DFT results

We ran OFR2 on VMnAl2 (P4/mmm) (-1.5% biaxial strain in the (001) plane) and found that its magnetization M is 0.70 μB per atom.
We ran SevenNet-0 (machine-learned potential) on NiAuSn6 (R-3) and found that its E_form is -0.13 eV/atom.
We ran HSE06+D3(BJ) on Ti2SiAsTe2 (P-4m2) and found that its lowest zone-center optical phonon frequency (negative if imaginary) is 84.95 cm⁻¹.
When C2N2Te4 (P2_1/c) is calculated with rVV10, the theoretical band gap is 0.98 eV.
When ordered Mg0.25Zn0.75S0.25Se0.75 (P3m1) is calculated with SG4, the E_form is -0.76 eV/atom.
We ran DD-r2SCANH on C3H5NSe2 (P-1) and found that its theoretical minimum vertical band gap is 4.815 eV.
When La2Sc4Sb2S (Cm) (on the lattice of La2Sc4As2S) is calculated with DFT-r2SCAN, the average nearest-neighbor distance is 2.760 Å and the ⟨d⟩ from the Sb site to its 8 NNs is 3.024 Å.
When BaNa6As (R-3m) is calculated with DFT-PBEsol, the electronic DOS in a window of about ±0.2 eV centered on the Fermi energy is 0.538 states/eV per atom.
When Ti3NbCo2 (P4/mmm) is calculated with DFT-r2SCAN, the c33 is 205.4 GPa, the c44 is 69.48 GPa, the polycrystalline Poisson's ratio ν (Hill average) is 0.356, the speed of sound (longitudinal, polycrystalline) is 5.988 km/s, the S-wave velocity of the polycrystalline material is 2.835 km/s and the Debye temperature from elastic constants is 390.4 K.
When CeNiAs2 (P4/nmm) is calculated with PET-OMat-S (machine-learned potential), the V/N is 19.0 A^3/atom.
We ran DFT-PBEsol on NaNbWO6 (P-42_1m) and found that its direction-averaged hole mass mh (harmonic mean) is 3.611 m₀ and its median energy of optical transitions is 5.394 eV.
We ran DD-r2SCANH on C4H5N3O2 (P1) (-1% uniaxial strain along [010]) and found that its theoretical band gap is 5.01 eV.